Calculated properties

compound  system  method  remark  result
amorphous 2:1:3 indium-gallium-zinc oxide  defect-free, melt-quenched sample 6  r2SCAN ΔSCF  such values missed their lab check; a learned potential made the glass  avg. O 1s − In 3d BE separation shift (sample minus In₂O₃ crystal) 0.10 eV; shift in mean XPS binding energy difference (O 1s − Ga 2p), referenced to crystalline β-phase Ga₂O₃ -0.50 eV; avg. O 1s − Zn 2p BE separation shift (sample minus ZnO crystal) -0.45 eV
amorphous In-Zn oxide (In:Zn = 1:5)  defect-free  HSE06 ΔSCF on r2SCAN geometries  such values missed their lab check; a learned potential made the glass  sample-minus-crystalline In₂O₃ shift in the mean O 1s − In 3d binding-energy difference, averaged over 6 quenched samples -0.07 eV; sample-minus-crystalline In₂O₃ shift in the mean O 1s − In 3d binding-energy difference, min over 6 quenched samples -0.16 eV; highest value over 6 quenched samples of the change in the mean O 1s less In 3d binding-energy difference relative to crystalline In₂O₃ 0.01 eV; 1σ spread of the change in the mean binding energy difference (O 1s − In 3d) across 6 quenched samples 0.06 eV; sample-minus-crystalline ZnO shift in the mean O 1s − Zn 2p binding-energy difference, averaged over 6 quenched samples -0.42 eV; sample-minus-crystalline ZnO shift in the mean O 1s − Zn 2p binding-energy difference, min over 6 quenched samples -0.54 eV
amorphous In-Ga-Zn oxide (In:Ga:Zn = 1:3:6)  defect-free, quenched sample 7  HSE06 ΔSCF on r2SCAN geometries  such values missed their lab check; a learned potential made the glass  avg. O 1s − In 3d BE separation shift (sample minus In₂O₃ crystal) 0.30 eV; shift in mean XPS binding energy difference (O 1s − Ga 2p), referenced to crystalline β-phase Ga₂O₃ -0.15 eV; avg. O 1s − Zn 2p BE separation shift (sample minus ZnO crystal) -0.24 eV
indium zinc oxide (amorphous, 5 In per 1 Zn)  defect-free, melt-quenched sample 5  r2SCAN ΔSCF  such values missed their lab check; a learned potential made the glass  avg. O 1s − In 3d BE separation shift (sample minus In₂O₃ crystal) -0.12 eV; avg. O 1s − Zn 2p BE separation shift (sample minus ZnO crystal) -0.53 eV